Calculated properties

W diffusion along the coincidence interface of Mo(110) with Si-terminated 3C-SiC(111), matched at 6:5 surface cells, rotated by 19.5°, SiC strained by 2.3% and 0.2% by DFT-PBEsol (remark: the same calculation in r2SCAN missed its lab check; an idealized interface; may depend on the cell's width) → migration barrier of the pair of substitutional W and a vacancy on Mo sites (along [-111]) 2.25 eV, migration barrier of the pair of substitutional W and a vacancy on Mo sites (along [1-12]) 2.25 eV, migration barrier of the W interstitial or interstitialcy (along [-111]) 1.37 eV, migration barrier of the W interstitial or interstitialcy (along [1-12]) 2.07 eV